compound; symmetry; case; theory; remark; result
Al3TaO7; C2221; -; MACE-MPA-0 (machine-learned potential); without LO-TO splitting; highest Γ-point phonon frequency 972 cm^-1
Rh₂NiZn₄; I4/mmm; -; HSE06; -; formation energy -0.45 eV/atom
PtPbF6; R-3; -; r2SCAN+rVV10; -; conduction-band effective mass 1.23 m₀
Y₆C₃Se₂S; C2/m; -; HSE06; -; volume per atom 19.7 A^3/atom
IrCoGeSi; Pmn21; -; PET-OMat-S (machine-learned potential); doubtful: it relaxed to a cell whose proportions differ from the given one's by over 8%; lowest ω_opt(Γ) (< 0 if imaginary) 86.82 cm^-1
TiCo₃Ga₄; P4/mmm; -; MACE-MPA-0 (machine-learned potential); -; volume per atom 12.9 A^3/atom
CaNi₂SiAs; I4mm; -; PBEsol; -; "lowest ω_opt(Γ) (< 0 if imaginary) 104.1 cm^-1; ρ_ab (phonon-limited, 300 K) 30.53 μΩ-cm; phonon-limited electrical resistivity ρ_c at 300 K 18.63 μΩ-cm; dimensionless electron–phonon coupling λ_el-ph 0.399; electronic mean free path at T = 300 K 5.262 nm"
ordered Cs₀.₅Rb₀.₅CaSb; P4mm; -; PBEsol; -; "C33 29.11 GPa; C44 5.82 GPa; Poisson's ratio (Hill) 0.287; v_L (polycrystal) 2.918 km/s; transverse sound velocity v_t of the polycrystalline aggregate 1.596 km/s; θ_D from elastic constants 153.7 K"
Zr2W2C3; Imm2; on the lattice of Ti2W2C3; r2SCAN; -; D(E) averaged from about 0.2 eV below to about 0.2 eV above E_F 0.345 states/eV per atom
Y6AlCr2N3; C2/m; -; r2SCAN; not the ground state; "density 4.852 g/cm^3; average nearest-neighbor distance ⟨d_NN⟩ 2.611 Å; length of lattice vector a 6.007 Å; b-axis lattice constant 10.39 Å; lattice parameter c 7.999 Å; β (conventional cell) 104.4 deg"
Zn₃Si; Cmmm; -; PBEsol; -; lowest ω_opt(Γ) (< 0 if imaginary) 41.50 cm^-1
Mg₃Cu₂In; P4/mmm; -; PBEsol; -; lowest ω_opt(Γ) (< 0 if imaginary) 58.40 cm^-1
ZrTa3Ge2; I4mm; -; HSE06; doubtful: it includes the strain energy of another functional's geometry; formation energy -0.56 eV/atom
BiSb₃O₈; C2; +1% (001) biaxial strain; r2SCAN+D4; -; "mean electronic dielectric constant ε_∞ 4.897; orientationally averaged refractive index in the long-wavelength limit 2.213"
MgBi₂O₆; P3̄1m; -; r2SCAN+D3(BJ)-ATM; doubtful; "mean electronic dielectric constant ε_∞ 4.990; orientationally averaged refractive index in the long-wavelength limit 2.234"
ordered LiMg₀.₅Zn₀.₅Sb; P4̄m2; -; r2SCAN; -; formation energy -0.56 eV/atom